Simulation summary

At the HSEsol level, a neutral N vacancy (next to 3 Si) in ordered Ge1.5Si1.5N4 (space group #174) (supercell size: 28 atoms) (remark: doubtful) shows a total spin magnetic moment of the cell of 1 μ_B.

At the DFT-PBEsol level, a neutral N vacancy (site 4 of 4) in ordered In0.75Al0.25N (space group #156) (supercell size: 32 atoms) (remark: doubtful) shows a total spin magnetic moment of the cell of 0.239 μ_B and a largest local spin magnetic moment μ_spin of 0.008 μ_B.

According to DFT-PBEsol, a substitutional In impurity at the Zr site in ordered Zr0.5Hf0.5O2 (space group #11) (1-in-4 replacement) has a total spin magnetic moment of the cell of 1 μ_B and a largest local spin magnetic moment μ_spin of 0.379 μ_B.

According to optB86b-vdW, a substitutional S impurity at the As site (3-fold site) in a sheet of As2Te3 (12.5% S doping) (remark: doubtful) has a total spin magnetic moment of the cell of 0.319 μ_B and a largest local spin magnetic moment μ_spin of 0.070 μ_B.

At the PBEsol+U level, Cr substituting for Mn in MgMnO2 (space group C2/m) (1 in 8) shows a total spin magnetic moment of the cell of 1.001 μ_B and a largest local spin magnetic moment μ_spin of 4.595 μ_B.

According to DFT (r2SCAN), a substitutional Ga impurity at the Re site in cesium rhenium chloride Cs2ReCl6 (space group #225) (1-in-4 replacement) has a total spin magnetic moment of the cell of 8.002 μ_B and a largest local spin magnetic moment μ_spin of 2.218 μ_B.

At the DFT (r2SCAN) level, a neutral Mo vacancy in WMoS4 (space group P-6m2) (24-atom cell) (remark: doubtful: the moment doesn't fit the electron count, so bands are partly filled on this k-mesh) shows a total spin magnetic moment of the cell of 2.688 μ_B and a largest local spin magnetic moment μ_spin of 0.223 μ_B.

At the DFT-PBE level, a neutral In vacancy in scandium indium aluminum oxide ScInAl2O6 (space group #146) (supercell size: 40 atoms) shows a total spin magnetic moment of the cell of 2.999 μ_B and a largest local spin magnetic moment μ_spin of 0.412 μ_B.

According to DFT-PBEsol, a neutral Ge vacancy (site 4 of 15) in ordered Sn0.0625Ge0.9375 (space group #156) (supercell size: 48 atoms) (remark: doubtful: the moment doesn't fit the electron count, so bands are partly filled on this k-mesh) has a total spin magnetic moment of the cell of 0.540 μ_B and a largest local spin magnetic moment μ_spin of 0.032 μ_B.

At the DFT-PBE level, a substitutional S impurity at the N site (next to 2 In and 4 Sc) in ordered Sc0.5In0.5N (space group #123) (1-in-16 replacement) (remark: doubtful: the moment doesn't fit the electron count, so bands are partly filled on this k-mesh) shows a total spin magnetic moment of the cell of 0.532 μ_B and a largest local spin magnetic moment μ_spin of 0.027 μ_B.

According to DFT (r2SCAN), a substitutional vanadium impurity at the Hf site (site 3 of 3) in Hf3N4O6Zr3 (space group #8) (11.1% V doping) has a total spin magnetic moment of the cell of 1 μ_B and a largest local spin magnetic moment μ_spin of 0.837 μ_B.

According to DFT-PBE, a substitutional Ti impurity at the Mn site in manganese niobium oxide MnNbO4 (space group #65) (1-in-4 replacement) (remark: not the ground state) has a total spin magnetic moment of the cell of 13 μ_B and a largest local spin magnetic moment μ_spin of 3.891 μ_B.

According to DFT-PBEsol, a substitutional N impurity at the O site (site 9 of 10) in tantalum niobium vanadium oxide Ta2NbVO10 (space group #6) (5% N doping) has a total spin magnetic moment of the cell of 1 μ_B and a largest local spin magnetic moment μ_spin of 0.485 μ_B.

At the DFT (LDA) level, a substitutional As impurity at the Te site in antifluorite Li2Te (12.5% As doping) (remark: doubtful: the moment doesn't fit the electron count, so bands are partly filled on this k-mesh) shows a total spin magnetic moment of the cell of 0.740 μ_B and a largest local spin magnetic moment μ_spin of 0.137 μ_B.

At the DFT-PBEsol level, N substituting for O in rutile GeO2 (space group P42/mnm) (1 in 16) shows a total spin magnetic moment of the cell of 1 μ_B.

At the r2SCAN+rVV10 level, a neutral W vacancy in ordered Mo0.5W0.5Se2 (space group #187) (supercell size: 24 atoms) (remark: doubtful: the moment doesn't fit the electron count, so bands are partly filled on this k-mesh) shows a total spin magnetic moment of the cell of 1.861 μ_B and a largest local spin magnetic moment μ_spin of 0.255 μ_B.

According to RPBE, a neutral W vacancy in tetragonal O3W (space group #129) (supercell size: 32 atoms) (remark: doubtful) has a total spin magnetic moment of the cell of 0.462 μ_B and a largest local spin magnetic moment μ_spin of 0.074 μ_B.

According to LDA+U, a neutral Pd vacancy in palladium copper oxide PdCu2O4 (space group #15) (supercell size: 28 atoms) (remark: doubtful) has a total spin magnetic moment of the cell of 0.211 μ_B and a largest local spin magnetic moment μ_spin of 0.034 μ_B.

At the DFT-PBEsol level, a substitutional C impurity at the N site (site 2 of 4) in GeN4Si2 (space group #11) (1-in-16 replacement) (remark: doubtful) shows a total spin magnetic moment of the cell of 0.999 μ_B.

According to DFT-PBEsol, a substitutional Hg impurity at the Ga site in a sheet of gallium selenide GaSe (-1% in-plane biaxial strain, 12.5% Hg doping) (remark: doubtful: the moment doesn't fit the electron count, so bands are partly filled on this k-mesh) has a total spin magnetic moment of the cell of 0.750 μ_B and a largest local spin magnetic moment μ_spin of 0.069 μ_B.

According to DFT-PBE, a substitutional Te impurity at the Cl site (site 2 of 2) in Cl2CsO6Rb (space group #160) (1-in-6 replacement) has a total spin magnetic moment of the cell of 1 μ_B and a largest local spin magnetic moment μ_spin of 0.144 μ_B.

At the mBJ level, a neutral Sr vacancy in strontium fluoride SrF2 (space group #139) (-2.25% biaxial strain in the (001) plane, 24-atom supercell) shows a total spin magnetic moment of the cell of 2 μ_B and a largest local spin magnetic moment μ_spin of 0.252 μ_B.

According to DFT-PBEsol, neutral interstitial Bi in cesium sodium bismuth fluoride Cs2NaBiF6 (space group #123) (supercell size: 30 atoms) (remark: doubtful: the moment doesn't fit the electron count, so bands are partly filled on this k-mesh) has a total spin magnetic moment of the cell of 2.334 μ_B and a largest local spin magnetic moment μ_spin of 0.849 μ_B.

According to PBE+D3(BJ), a neutral Au-on-Se antisite defect in rubidium gold selenide RbAuSe (space group #63) (+1.6% biaxial strain in the (100) plane, 24-atom supercell) (remark: doubtful) has a total spin magnetic moment of the cell of 1 μ_B.